Simulation summary

When the (110) surface of In2Pt5 [Cccm, No. 66] (film 11.9 angstroms in thickness) is calculated with r2SCAN+SOC (remark: doubtful: it includes the strain energy of another functional's geometry), the surface energy γ is 1.34 J m-2.
We ran DFT-r2SCAN on a neutral vacancy on the Ga sublattice (VGa) (site 3 of 3) in ordered Ga0.75Al0.25N [R3m, No. 160] (32-atom simulation cell) and found that its total spin magnetic moment of the cell is 3 Bohr magnetons and its maximum local spin moment is 0.645 Bohr magnetons.
We ran vdW-DF-C09 on Co4Ni [I4/m] (remark: doubtful: it includes the strain energy of another functional's geometry) and found that its formation energy from the elements is 0.01 eV per atom.
We ran HISS on vanadium replacing W (site 3 of 3) in MoW5 [P4/mmm, No. 123] (1-in-20 replacement) and found that its DOS within ~0.4 eV of EF is 0.290 states/eV per atom.
When a neutral vacancy on the Te sublattice (VTe) (site 1 of 2) in HgPb5Te6 [C2/m, No. 12] (36-atom cell, chemical potentials of the pure elements) is calculated with DFT-PBEsol (remark: doubtful: the cell's symmetry or starting geometry may have kept it from a lower structure), the formation energy is 0.83 eV.
We ran DFT-PBEsol on BaSbAsO6 [P312, No. 149] and found that its VRH shear modulus G is 46.60 GPa, its Hill Young's modulus EH is 121.5 GPa, its c11 is 222.0 GPa, its c12 is 100.2 GPa and its c13 is 52.92 GPa.
When the (110) surface of MoHfSi4 [P4/mmm, No. 123] (film 4.5 angstroms in thickness) is calculated with DFT (LDA), the DOS within ~0.2 eV of EF is 0.614 states/eV per atom.
We ran DFT-r2SCAN on GaAlCu4Y [I-4m2, No. 119] and found that its density is 7.113 g/cc, its mean nearest-neighbor separation is 2.503 Å, its mean separation ⟨d⟩ between aluminum and its 10 closest neighbors is 2.618 Å and its mean separation ⟨d⟩ between gallium and its 10 closest neighbors is 2.618 Å.
We ran HSE12s on neutral Rh on the In site (RhIn) in In3RhIrTi3 [P-6, No. 174] (24-atom simulation cell) and found that its DOS within ~0.4 eV of EF is 0.423 states/eV per atom.
We ran DFT (LDA) on a sheet of ordered MoSe1.5Te0.5 [P2/m, No. 10] (thickness 1 layer) (remark: doubtful) and found that its electron affinity χ is 4.25 eV.
When the (11-20) surface of CuCo3Ru [R3m, No. 160] (film 6.3 angstroms in thickness) is calculated with DFT-PBEsol, the DOS within ~0.2 eV of EF is 1.092 states/eV per atom, the spin polarization P close to the Fermi level is -35.90 % and the maximum local spin moment is 1.861 Bohr magnetons.
We ran DFT-r2SCAN on a neutral vacancy on the Ir sublattice (VIr) in ZnIrSr2 [R3m, No. 160] (28-atom simulation cell) and found that its DOS within ~0.4 eV of EF is 0.576 states/eV per atom.
We ran DFT-HSE06 on Al5Cu2Co2Ru [Amm2, No. 38] (remark: doubtful) and found that its formation energy from the elements is -0.53 eV per atom.
We ran DFT-PBEsol on Pd6Ca2Si [R-3m, No. 166] and found that its DOS within ~0.4 eV of EF is 0.242 states/eV per atom.
When the (100) surface of Hg2Zn3S4Se [I-4m2] (3.9 Å film) is calculated with DFT-r2SCAN, the surface energy γ is 0.31 J m-2.
We ran DFT (LDA) on a (110) film of ZnBa2 (~12 Å thick, outermost Ba replaced by Hf) and found that its DOS within ~0.2 eV of EF is 1.180 states/eV per atom.
When neutral Pd on the Cr site (PdCr) in Au2PdCr [P4/mmm, No. 123] (32-atom cell, chemical potentials of the pure elements) is calculated with DFT-PBEsol, the formation energy is -0.35 eV.
We ran DFT-r2SCAN on Fe replacing Zr (FeZr) (12-fold site) in Zr5Te4 [I4/m, No. 87] (1-in-15 replacement) and found that its ΔE_sub is 1.33 eV.
We ran HSE03 on the (11-20) surface of ordered Ga0.5Al0.5P [R-3m, No. 166] (film 9.6 angstroms in thickness) and found that its VBM depth below vacuum is 5.47 eV.
We ran r2SCAN+rVV10 on Al2CuZr [C2/m, No. 12] and found that its DOS within ~0.4 eV of EF is 0.293 states/eV per atom.
We ran DFT-PBEsol on Ga2Hg3CdCu2Se8 [C2, No. 5] and found that its mean atomic volume is 25.0 Å³ per atom.
When Cu2ScMg [P6_3/mmc, No. 194] is calculated with DFT-HSE06 (remark: doubtful: it includes the strain energy of another functional's geometry), the formation energy from the elements is -0.18 eV per atom.
We ran DFT-r2SCAN on Ga5InSb3As3 [Pmm2, No. 25] and found that its formation energy from the elements is -0.29 eV per atom.
We ran LAK on a sheet of RhPoBr and found that its electron affinity χ is 3.78 eV.
When Al2Au5Mg [Cmmm, No. 65] is calculated with optPBE-vdW (remark: doubtful: the cell and its end members may not have kept one structure), the mixing energy relative to Mg3Al and Au3Al in the I4/mmm structure is -172.8 meV/atom.
When the (100) surface of NbSn2 [I4/mmm] (5.4 Å film) is calculated with HSEsol, the DOS within ~0.2 eV of EF is 0.482 states/eV per atom.
We ran r2SCAN+D3(BJ) on TiZr2S4Se2 [Cm, No. 8] and found that its mean atomic volume is 22.5 Å³ per atom.
We ran DFT (LDA) on P replacing Se (PSe) (5-fold site) in Y2CaSe4 [P2/m, No. 10] (1-in-16 replacement) (remark: doubtful: it includes the strain energy of another functional's geometry) and found that its ΔE_sub is 2.58 eV.
We ran DFT-PBEsol on Mg replacing Li (MgLi) in Cu2TbLiP2 [C2/m, No. 12] (1-in-4 replacement) and found that its a is 6.825 Å, its lattice parameter b is 3.941 Å, its cell parameter along the c axis is 6.633 Å, its ⟨d⟩ from the doped site to its 12 NNs is 2.699 Å and its atomic volume change ΔΩ/Ω0 is 2.960 %.
We ran rMS-RPBEl on V3C2 [R-3c, No. 167] (remark: doubtful: it includes the strain energy of another functional's geometry) and found that its formation energy from the elements is -0.52 eV per atom.
When a neutral vacancy on the Ga sublattice (VGa) in AlGaCu [P4/nmm, No. 129] (24-atom cell, chemical potentials of the pure elements) is calculated with DFT-r2SCAN, the formation energy is 1.63 eV.
We ran r2SCAN+D3(BJ) on Mg replacing Ga (MgGa) (next to 1 In and 3 Se) in ordered In0.5Ga0.5Se [P-6m2, No. 187] (1-in-12 replacement) (remark: doubtful: the moment doesn't fit the electron count, so bands are partly filled on this k-mesh) and found that its total spin magnetic moment of the cell is 0.778 Bohr magnetons and its maximum local spin moment is 0.098 Bohr magnetons.